Task: estimate the r2SCAN result for In2SiTe (I-42d).
Answer: magnetic moment 0.00 μB per atom

Q: What does r2SCAN give for Ca2ZnO3 (Cmc2_1)?
A: The magnetic moment is 0.00 μB per atom.

Q: What does HSE06 give for Zn2Sb2O7 (Fd-3m)?
A: The magnetic moment is 0.00 μB per atom.

Q: What does r2SCAN give for Sc2NiS (Cmcm)?
A: The magnetic moment is 0.00 μB per atom.

Task: estimate the r2SCAN result for Ga2AlN3 (Imm2).
Answer: magnetic moment 0.00 μB per atom

Q: What does r2SCAN give for KSbO2 (C2/c)?
A: The magnetic moment is 0.00 μB per atom.

Task: estimate the r2SCAN result for HfNi2Al5 (I4/mmm).
Answer: magnetic moment 0.00 μB per atom

Task: estimate the r2SCAN result for NiAs-type TiSb (P63/mmc) (remark: the magnetic order is undecided).
Answer: magnetic moment 0.00 μB per atom

Q: What does r2SCAN+rVV10 give for Na3AsS4 (P-421c)?
A: The magnetic moment is 0.00 μB per atom.

Q: What does r2SCAN give for Al2O3 (Cc)?
A: The magnetic moment is 0.00 μB per atom.

Task: estimate the r2SCAN+rVV10 result for Ag2TeS3 (Cc).
Answer: magnetic moment 0.00 μB per atom

Task: estimate the r2SCAN+U+rVV10 result for Co-struvite (NH4CoPO4·6H2O) (remark: the magnetic order is undecided).
Answer: magnetic moment 0.10 μB per atom

Task: estimate the r2SCAN+rVV10 result for CuAl3P2Se2 (P-4m2).
Answer: magnetic moment 0.00 μB per atom

Q: What does r2SCAN+U give for FeTiO3 (Cc)?
A: The magnetic moment is 0.00 μB per atom.

Q: What does r2SCAN give for SrTe3O8 (P42/m)?
A: The magnetic moment is 0.00 μB per atom.

Task: estimate the r2SCAN result for MnCo4Ga5 (P4/mmm).
Answer: magnetic moment 0.00 μB per atom

Task: estimate the PBEsol result for Cr23C6 (Fm-3m).
Answer: magnetic moment 0.00 μB per atom

Task: estimate the r2SCAN result for zinc blende AgF.
Answer: magnetic moment 0.00 μB per atom

Task: estimate the r2SCAN result for double perovskite Ba2InSbO6.
Answer: magnetic moment 0.00 μB per atom

Task: estimate the r2SCAN result for Tb2C2Te (C2/c) (remark: 4f moments left out).
Answer: magnetic moment 0.00 μB per atom

Q: What does r2SCAN give for Mn12Ge5 (I4/m)?
A: The magnetic moment is 0.87 μB per atom.

Q: What does r2SCAN give for Ca2PdSi (P2_1/m)?
A: The magnetic moment is 0.00 μB per atom.

Q: What does r2SCAN give for pyrite-type NiAs2?
A: The magnetic moment is 0.00 μB per atom.

Task: estimate the r2SCAN result for γ-Ba4Ta2O9 (P6_3/m).
Answer: magnetic moment 0.00 μB per atom

Task: estimate the r2SCAN result for V3MoO6 (R3).
Answer: magnetic moment 0.00 μB per atom

Q: What does r2SCAN+U give for Na4CrO5 (P1)?
A: The magnetic moment is 0.00 μB per atom.

Task: estimate the r2SCAN result for Ti3MoGa2 (Cmmm).
Answer: magnetic moment 0.00 μB per atom

Task: estimate the r2SCAN+rVV10 result for GeSb4Se4 (P-3m1).
Answer: magnetic moment 0.00 μB per atom

Q: What does r2SCAN give for cubic RbSrCl3?
A: The magnetic moment is 0.00 μB per atom.

Task: estimate the r2SCAN+rVV10 result for InSbS2 (R-3m).
Answer: magnetic moment 0.00 μB per atom

Q: What does r2SCANh give for BaPd3P2 (C2/m)?
A: The magnetic moment is 0.00 μB per atom.

Q: What does r2SCAN+rVV10 give for LiGaSnSe4 (I-4)?
A: The magnetic moment is 0.00 μB per atom.